First-principles data

Task: estimate the r²SCAN ΔSCF on r²SCAN+rVV10 geometries result for a surface Cu atom (bonded to 9 Cu, and to 2 Al of the adsorbate; 0.1 Å above the adsorbate-free surface's top heavy atom) beside reacted Al2Cl6 (split into Al2Cl5 (on Cu) and Cl (on Cu)) on clean Cu(111) (coverage 1.14 × 10¹⁴ cm⁻²) (remark: its lab check passed, but had no case like this; other products may be lower).
Answer: binding energy of the Cu 2p3/2 photoemission line (zero at the Fermi level, calibrated using one measured line) 933.21 eV, Cu 2p3/2 BE shift from the substrate signal 0.41 eV, Cu 2p3/2 initial-state shift vs. the substrate line 0.60 eV and relaxation contribution to the Cu 2p3/2 chemical shift with respect to the substrate peak -0.19 eV